Pca2₁ HfO2 with 3.12% Mg on cation sites, compensated by vacancies on 1.56% of O sites, (111) film at +3% biaxial strain, one quasi-random Hf31MgO63 cell, uniform polarization reversal with the polar and spacer layers swapping roles by r2SCAN+rVV10 => mean anion travel with respect to the cation sublattice 0.468 Å, path-averaged effective charge of an anion -1.93 e